bare Si(001)-2×1, band of the rock of SiH3 bonded to Si (the lower in wavenumber of 2 such; one mode per cell) at the reacting site after the step Si2H6(g) → Si2H5* + H* (at the two atoms of one dimer (bare Si and bare C)), 2.4 nm² cell; PBEsol (remark: not checked against measurements; the product may have lower forms); infrared intensity (per cell, field normal to the surface): 5.3 km/mol
alpha-cristobalite SiO2 (101) surface carrying 4.9 × 10¹⁴ single silanols/cm², band of the Hf-O stretch of OH bonded to Hf (mixed with the motion of the slab's own bonds; the highest in wavenumber of 3 such; one mode per cell) at the reacting site before the step Hf-O-H* + HfCl4 → Hf-O-HfCl3* + HCl (earlier: HfCl4 binds at O-H and loses Cl as HCl, then H2O replaces the grafted group's Cl with OH, releasing HCl (three times)), 1.6 nm² cell; PBEsol (remark: not checked against measurements; less sure, as it couples to atoms that were held); infrared intensity (per cell, field normal to the surface): 79 km/mol
β-Si3N4(0001) with 6.0 NH2 and 6.0 NH per nm², band of the N-H stretch of weakly hydrogen-bonded NH bonded to two Si (9 modes per cell), 1.5 nm² cell; r2SCAN+rVV10 (remark: not checked against measurements); infrared intensity (per cell, field normal to the surface): 100 km/mol